Task: estimate the HSE06 result for TlKIn2O2 [Cm] (at 4 GPa).
Answer: N(E) within ~0.2 eV of EF 0.051 states/eV per atom

Task: estimate the MS-PBEl result for Y4N3 [R-3m] (at 4 GPa).
Answer: N(E) within ~0.2 eV of EF 0.217 states/eV per atom

Q: What does HSE06 give for TmZnSn [P6₃/mmc] (remark: doubtful: the cells may be in different spin or electronic states, so their differences needn't come from the stated change)?
A: The N(E) within ~0.2 eV of EF is 0.233 states/eV per atom, the spin polarization around the Fermi energy is -21.85 % and the maximum site-projected spin moment is 1.048 μB.

Q: What does r²SCAN give for marcasite RhN₂ (+0.8% strain applied along the [010] axis)?
A: The N(E) within ~0.2 eV of EF is 0.524 states/eV per atom, the strain energy is 0.977 meV/atom and the uniaxial stress σ (positive in tension) is 4.734 GPa.

Q: What does BEEF-vdW give for V3PtN [Pm-3m]?
A: The N(E) within ~0.2 eV of EF is 0.980 states/eV per atom, the Voigt–Reuss–Hill shear modulus is 120.4 GPa, the Young's modulus E in the Hill approximation is 309.8 GPa, the elastic constant C11 is 423.1 GPa, the elastic constant C12 is 151.7 GPa and the elastic constant C44 is 111.2 GPa.

Q: What does r²SCAN give for KNi2Sb2P2 [Immm] (+1.5% shear strain between [010] and [001])?
A: The N(E) within ~0.2 eV of EF is 0.407 states/eV per atom, the strain energy is 0.349 meV/atom and the shear stress τ is 0.299 GPa.

Q: What does PBEsol give for corundum-type V₂O₃?
A: The N(E) within ~0.2 eV of EF is 0.304 states/eV per atom, the spin polarization around the Fermi energy is 23.06 % and the maximum site-projected spin moment is 1.018 μB.
In the lab, it shows an ordered moment of 1.2 μB (for V).

Q: What does LDA (VWN) give for NpFe₂Si₂ [I4/mmm]?
A: The N(E) within ~0.2 eV of EF is 2.333 states/eV per atom, the spin polarization around the Fermi energy is 72.02 % and the maximum site-projected spin moment is 3.013 μB.

Q: What does optB88-vdW give for A15 Mo?
A: The N(E) within ~0.2 eV of EF is 0.639 states/eV per atom.

Q: What does PBEsol give for PbGe₃C₂ [P3m1] (-2.25% biaxial (11-20) strain at constant perpendicular cell length)?
A: The N(E) within ~0.2 eV of EF is 0.146 states/eV per atom, the strain energy is 12.95 meV/atom and the ⟨σ∥⟩ (tension positive) is -5.411 GPa.

Q: What does HSE06 give for Sn₂Te₃ [R-3m] (-1.5% equibiaxial strain in (0001))?
A: The N(E) within ~0.2 eV of EF is 0.305 states/eV per atom.

Q: What does HSE06 give for InPd₆Te [P4/mmm]?
A: The N(E) within ~0.2 eV of EF is 0.309 states/eV per atom.

Task: estimate the PBEsol result for tetragonal TiRh (+1.5% strain applied along the [001] axis) (remark: doubtful: the average over energy may be far from the value at the Fermi level itself, and can even change the other way).
Answer: N(E) within ~0.2 eV of EF 1.222 states/eV per atom

Task: estimate the HSE03 result for In3PtAu2 [P4/mmm] (on the lattice of Mg3PtAu2).
Answer: N(E) within ~0.2 eV of EF 0.198 states/eV per atom

Q: What does r²SCAN give for Cu2AuIn4 [C2/m]?
A: The N(E) within ~0.2 eV of EF is 0.356 states/eV per atom, the Voigt–Reuss–Hill shear modulus is 27.81 GPa, the Young's modulus E in the Hill approximation is 74.64 GPa, the ν (Hill average) is 0.342, the aggregate compressional wave velocity VP is 3.580 km s⁻¹ and the polycrystalline shear wave velocity is 1.755 km s⁻¹.

Task: estimate the HSE06 result for WIr [Cmmm] (+3% shear strain between [001] and [100]).
Answer: N(E) within ~0.2 eV of EF 0.533 states/eV per atom, Fermi-surface average of vF 4.843 10⁵ m/s, strain energy 8.104 meV/atom and shear stress τ 5.819 GPa

Task: estimate the r²SCAN+rVV10 result for ZrSnSe2Te2 [P-3m1] (+3% biaxial strain in the (0001) plane, other dimensions held).
Answer: N(E) within ~0.2 eV of EF 0.195 states/eV per atom

Q: What does HSE06 give for Co₂NiPt₂ [R3m] (in the unit cell of Co₂NiAl₂)?
A: The N(E) within ~0.2 eV of EF is 0.451 states/eV per atom, the spin polarization around the Fermi energy is -49.83 % and the maximum site-projected spin moment is 2.294 μB.

Q: What does r²SCAN+rVV10 give for TiTaNiCu₂ [P4/nmm] (-2.4% equibiaxial strain in (110))?
A: The N(E) within ~0.2 eV of EF is 0.522 states/eV per atom.

Q: What does r²SCAN give for Ni₂AuSn₄ [R-3m] (+3.6% biaxial (11-20) strain at constant perpendicular cell length)?
A: The N(E) within ~0.2 eV of EF is 0.402 states/eV per atom, the strain energy is 32.85 meV/atom and the ⟨σ∥⟩ (tension positive) is 6.702 GPa.

Q: What does HSE12s give for La₂Ru₃CoAl₄ [P-4m2]?
A: The N(E) within ~0.2 eV of EF is 0.386 states/eV per atom.

Q: What does PBEsol+SOC give for AgSmS₂ [R-3m]?
A: The N(E) within ~0.2 eV of EF is 2.080 states/eV per atom, the maximum site-projected spin moment is 5.163 μB and the max. abs. orbital moment on a single atom is 1.906 μB.

Task: estimate the PBEsol result for BaIrPb [P4/nmm] (at 6 GPa).
Answer: N(E) within ~0.2 eV of EF 0.680 states/eV per atom

Task: estimate the LDA result for SrMoS₃ [Pm-3m] (at 1.5 GPa).
Answer: N(E) within ~0.2 eV of EF 0.483 states/eV per atom